Calculated properties

amorphous TiSi with one Ti atom replaced by Sb, mean over sites by PBEsol on r2SCAN geometries (remark: not checked against measurements; a learned potential made the glass; some hops differ from the host atom's; only 2 sites gave a value; sites were chosen for an easy hop of the host's atom) → vacancy-mechanism activation energy referenced to Ti self-diffusion, ΔEm − Eb with Eb positive for attraction -0.44 eV